First-principles data

ordered NbSe0.5S0.5 [Cm, monoclinic], -1% (001) biaxial strain; PET-MAD-S 1.6 (machine-learned potential); volume per atom 16.6 Å³/atom
Pd2BiTe3 [P-3m1, trigonal]; PET-OMat-S (machine-learned potential); elastic stiffness coefficient c44 24.29 GPa; Voigt-Reuss-Hill Poisson ratio ν_VRH 0.337; longitudinal acoustic velocity (polycrystalline average) 2.982 km/s; polycrystalline shear wave velocity 1.479 km/s; elastic Debye temperature θD 166.3 K
C3H3BrN2O3 [P2_1/m, monoclinic], +0.5% (100) biaxial strain; HSE06+D3; calculated smallest valence-to-conduction band gap at the same k-point 4.318 eV; energy relative to the unstrained structure 0.000 meV per atom; avg. in-plane stress (+ = tension) 0.104 GPa
Zr2HfS2Se4 [P3m1, trigonal], -1.5% (0001) biaxial strain; rVV10; energy relative to the unstrained structure 5.051 meV per atom; avg. in-plane stress (+ = tension) -2.147 GPa
Ti4CuNi [P4/mmm, tetragonal], under an applied pressure of 4 GPa; PBEsol; electronic DOS in a window of about ±0.2 eV centered on the Fermi energy 0.601 states/eV per atom
BaRhSO6 [P312], +0.75% shear strain between [0001] and [11-20]; r²SCAN; largest on-site spin moment 0.561 μ_B; energy relative to the unstrained structure -2.575 meV per atom; shear stress component 0.064 GPa
ordered In0.875Ga0.125P0.625Sb0.375 [R3m, rhombohedral], +1.5% (0001) biaxial strain; HSEsol; energy relative to the unstrained structure 5.020 meV per atom; avg. in-plane stress (+ = tension) 1.904 GPa
BaSr4Mg [Amm2, orthorhombic]; r²SCAN; volume per atom 51.0 Å³/atom